Nb substituting for Mo next to O substituting for Te in free-standing single-layer 2H-MoTe₂
functional: dielectric-dependent range-separated hybrid r2SCAN
ground-state charge for electron chemical potential at midgap: -1 e
stable charge state, max.: 0.00 e
lowest thermodynamically stable charge state: -1 e

bare β-Si3N4(10-10), Cl atom (bonded to Si of the surface) of reacted SiMe3Cl (split into C3H9Si (on N) and Cl (on Si)), coverage 0.76 per nm²
functional: HSE06 ΔSCF on r2SCAN+rVV10 geometries
remark: not checked against measurements; other products may be lower
ΔBE(Cl 2p3/2) relative to gas-phase (CH3)3SiCl (Cl bonded to Si): 0.08 eV

amorphous GaZnO_x (Ga/Zn = 1/1), O atom (bonded to 1 Ga and 2 Zn; 3.46 Å from the defect) at an O vacancy (charge 0; the missing O was bonded to 1 Ga and 3 Zn; nearest metals Zn at 1.4 Å, Zn at 1.8 Å, Zn at 2.1 Å, Ga at 2.2 Å and Ga at 3.5 Å)
functional: r2SCAN meta-GGA
remark: such values missed their lab check; a learned potential made the glass
C_Q(¹⁷O): 4.33 MHz
η (EFG): 0.67

Ga(OH)₂(H₂O)–AsH₂ + H2O (aqueous Ga–As cleavage, GaAs cluster model), hydrolysis in pure H₂O, 3 explicit waters in addition to the reactants
functional: PBE0-D3(BJ)/SMD//B3LYP-D4
remark: this method missed its lab check; includes the metal's uptake of water; the metal may hold too few waters
Gibbs free energy of the product complex relative to the separated reactants at 25 °C: 6.3 kJ mol⁻¹